PbCl2 (lead dichloride) (P4_2/mnm) was studied in LDA (VWN), where its CBM effective mass equals 0.60 m0.

In3AlAs2P2 (Cm) (2 + 2 superlattice) was studied in revPBE, where its CBM effective mass equals 0.04 m0.

MoTeSe (P6_3mc) was studied in LDA, where its CBM effective mass equals 0.48 m0.

ScLaMgO4 (P4/nmm) (2 + 2 superlattice) was studied in r²SCAN, where its CBM effective mass equals 0.75 m0.

Within GGA-PBEsol, otavite (cadmium carbonate) (R-3c) is found to have a CBM effective mass of 0.58 m0.

Within LDA, 2H-copper scandium oxide is found to have a CBM effective mass of 1.03 m0.

Within PBEsol+U, MgFeS2O8 (Amm2) (2 + 2 superlattice) is found to have a CBM effective mass of 7.57 m0.

Within WC, Cd3ZnS2TeSe (Pm) (1 + 1 superlattice) is found to have a CBM effective mass of 0.09 m0.

Within LDA, ordered Na0.5Li0.5NbO3 (R3) (remark: doubtful: the result may have an error that comes from the set-up or the analysis) is found to have a CBM effective mass of 1.31 m0.

GeSi2C3 (P6_3mc) was studied in GGA-PBEsol, where its CBM effective mass equals 0.44 m0.

ordered YTa0.5Nb0.5O4 (P1) (1 + 1 superlattice) was studied in GGA-PBE, where its CBM effective mass equals 1.80 m0.

Within GGA-PBEsol, ordered Sn0.25Ge0.25Si0.5O2 (Pm) (1 + 1 superlattice) is found to have a CBM effective mass of 0.34 m0.